RPBE//rev-vdW-DF2 gives the reaction Ru(cymene)(tmm)* → Ru(cyclo[C(CH(CH3)2)CHCHC(CH2)CHCH])(tmm)* + H* on Ru(0001) precovered with 5.0 H per nm² (1.59 nm² cell, cymene: p-cymene, tmm: trimethylenemethane) (remark: the search may have missed a lower arrangement of the layer; any barrier to entering the layer is left out) an apparent activation energy relative to the gas-phase reactant of 1.53 eV.